Simulation summary

Tl4Br3At [Cmmm, #65], Tl-site Cd (next to 2 At and 4 Br), substitution level 1/16 by HSE -> computed widest DOS gap near the Fermi level EF 1.349 eV, computed E_gap (HOMO-LUMO) 0.733 eV, cell spin magnetic moment 1 μ_B, largest single-site spin moment (m_max) 0.451 μ_B
Mo5S3Se7 [Cm], Te substituting for S (site 2 of 3), 11.1% Te by PBE0 -> computed widest DOS gap near the Fermi level EF 2.147 eV, computed E_gap (HOMO-LUMO) 2.147 eV
HgKRbTe [F-43m, #216], K-site Ba, substitution level 1/8 by GGA-PBEsol (remark: doubtful: the moment doesn't fit the electron count, so bands are partly filled on this k-mesh) -> computed widest DOS gap near the Fermi level EF 1.803 eV, computed E_gap (HOMO-LUMO) 0.000 eV
ordered Sn0.5Ge0.5Se2 [P-42c, #112] by DSH -> computed widest DOS gap near the Fermi level EF 1.888 eV, computed E_gap (HOMO-LUMO) 1.888 eV
Cd5MgSeTe5 [Pm, #6], Te-site P (site 1 of 5), substitution level 1/10 by HSE (remark: doubtful: the run may have ended in a false, metastable or unconverged electronic or spin state) -> computed widest DOS gap near the Fermi level EF 1.526 eV, computed E_gap (HOMO-LUMO) 0.000 eV
Ni2SiO4 [Fd-3m], Rh substituting for Ni, 1 in 16 by HSE (remark: doubtful) -> computed widest DOS gap near the Fermi level EF 1.626 eV, computed E_gap (HOMO-LUMO) 1.281 eV, cell spin magnetic moment 29 μ_B, largest single-site spin moment (m_max) 1.719 μ_B
ZnCd5S5Se [Cm, #8] by GGA-PBEsol -> computed widest DOS gap near the Fermi level EF 0.996 eV, computed E_gap (HOMO-LUMO) 0.996 eV
Zr2N2O [I4/mmm, #139] by GGA-PBEsol -> computed widest DOS gap near the Fermi level EF 1.541 eV, computed E_gap (HOMO-LUMO) 1.541 eV
HfSSe [P-1, #2], S-site P, substitution level 1/12 by HSE06+D3(BJ) -> computed widest DOS gap near the Fermi level EF 1.258 eV, computed E_gap (HOMO-LUMO) 0.000 eV
HgNiF6 [R-3, #148], Ni-site Ir, substitution level 1/4 by HSE (remark: doubtful) -> computed widest DOS gap near the Fermi level EF 0.952 eV
tetragonal spinel GeCu2O4, Cu-site Mn, substitution level 1/8 by r2SCAN+rVV10 (remark: not the ground state) -> computed widest DOS gap near the Fermi level EF 0.697 eV, computed E_gap (HOMO-LUMO) 0.000 eV
Pt3PdSe8, neutral Pd vacancy in a sheet, 48-atom cell by HSE -> computed widest DOS gap near the Fermi level EF 0.770 eV, computed E_gap (HOMO-LUMO) 0.770 eV
TiBi2CaO6 [R3, #146], Bi-site Zn (3-fold site), substitution level 1/6 by sX-LDA -> computed widest DOS gap near the Fermi level EF 2.362 eV, computed E_gap (HOMO-LUMO) 0.965 eV, cell spin magnetic moment 1 μ_B, largest single-site spin moment (m_max) 0.303 μ_B
HgAg4Ge2S7 [Cc, #9], Ag-site Ca (site 4 of 4), substitution level 1/8 by HSE -> computed widest DOS gap near the Fermi level EF 1.480 eV, computed E_gap (HOMO-LUMO) 0.000 eV
AsOF [Cc, #9] by r2SCAN+rVV10 -> computed widest DOS gap near the Fermi level EF 4.622 eV, computed E_gap (HOMO-LUMO) 4.622 eV
In8PAs6Sb [Fmm2, #42], neutral In vacancy (next to 3 As and 1 Sb), calculated in a cell of 32 atoms by HSE -> computed widest DOS gap near the Fermi level EF 0.293 eV, computed E_gap (HOMO-LUMO) 0.000 eV
Cu4P3Se4 [P-1], As substituting for P (site 2 of 3), 1 in 12 by DD-r2SCANH -> computed widest DOS gap near the Fermi level EF 1.661 eV, computed E_gap (HOMO-LUMO) 1.661 eV
NpBaP2O8 [C2/c, #15], neutral Ba vacancy, calculated in a cell of 48 atoms by HSE -> computed widest DOS gap near the Fermi level EF 1.004 eV, computed E_gap (HOMO-LUMO) 1.004 eV, cell spin magnetic moment 10 μ_B, largest single-site spin moment (m_max) 2.585 μ_B
NbRbAsO5Cl [P4/nmm, #129], neutral O vacancy (1-fold site), calculated in a cell of 36 atoms by DD-r2SCANH (remark: doubtful) -> computed widest DOS gap near the Fermi level EF 3.709 eV
Rb2ZnGeSe4 [I-42m], Al substituting for Zn, 1 in 4 by r²SCAN -> computed widest DOS gap near the Fermi level EF 1.825 eV, computed E_gap (HOMO-LUMO) 0.000 eV
In7P4Sb3 [P1] by HSE -> computed widest DOS gap near the Fermi level EF 0.402 eV, computed E_gap (HOMO-LUMO) 0.402 eV
Ca2GeS4 [P21, #4], S-site N (site 3 of 4), substitution level 1/16 by evGW@r2SCAN -> computed widest DOS gap near the Fermi level EF 3.173 eV, computed E_gap (HOMO-LUMO) 3.173 eV
MnB2TiO6 [R-3, #148] by r²SCAN -> computed widest DOS gap near the Fermi level EF 1.520 eV, computed E_gap (HOMO-LUMO) 1.520 eV
delafossite copper indium oxide [R-3m, #166], In-site Au, substitution level 1/7 by HSE -> computed widest DOS gap near the Fermi level EF 1.331 eV, computed E_gap (HOMO-LUMO) 1.331 eV, cell spin magnetic moment 2 μ_B, largest single-site spin moment (m_max) 0.815 μ_B
Zr3Ge2SiN8 [Imm2], neutral Si interstitial, 28-atom cell by r²SCAN (remark: doubtful: the cells may differ in a second way, such as a distortion that only some of them made, so their differences needn't come from the stated change) -> computed widest DOS gap near the Fermi level EF 0.975 eV, computed E_gap (HOMO-LUMO) 0.975 eV
AlRbC2O6 [R-3, #148], neutral Al vacancy, calculated in a cell of 40 atoms by HSE -> computed widest DOS gap near the Fermi level EF 5.253 eV, computed E_gap (HOMO-LUMO) 0.000 eV, cell spin magnetic moment 3 μ_B, largest single-site spin moment (m_max) 0.248 μ_B
ordered Sb2S0.5Te2.5 [Pm, #6], Te-site Bi (site 5 of 5), Bi doping level: 10% by r2SCAN+D3(BJ) -> computed widest DOS gap near the Fermi level EF 0.307 eV, computed E_gap (HOMO-LUMO) 0.000 eV
HfCaLi2F8 [I-4, #82], Li-site Zn (site 2 of 2), substitution level 1/4 by HSE -> computed widest DOS gap near the Fermi level EF 5.706 eV, computed E_gap (HOMO-LUMO) 1.454 eV, cell spin magnetic moment 1 μ_B, largest single-site spin moment (m_max) 0.291 μ_B
β-silicon nitride, neutral native Si interstitial, calculated in a cell of 28 atoms by HSE06@PBE -> computed widest DOS gap near the Fermi level EF 2.050 eV, computed E_gap (HOMO-LUMO) 1.940 eV [measured: undoped Si3N4 (amorphous): band gap = 5.0 eV (298 K)]
Ga2Se2Te [I41md, #109] by MS0 -> computed widest DOS gap near the Fermi level EF 2.109 eV, computed E_gap (HOMO-LUMO) 2.109 eV
SnZnO2 [P-1], neutral Sn vacancy (4-fold site), 32-atom cell by HSE -> computed widest DOS gap near the Fermi level EF 1.740 eV, computed E_gap (HOMO-LUMO) 1.740 eV
Na2TiF6 (sodium hexafluorotitanate) [P-31m, #162], F-site O, substitution level 1/18 by B3LYP -> computed widest DOS gap near the Fermi level EF 3.562 eV, computed E_gap (HOMO-LUMO) 3.562 eV, cell spin magnetic moment 1 μ_B, largest single-site spin moment (m_max) 0.845 μ_B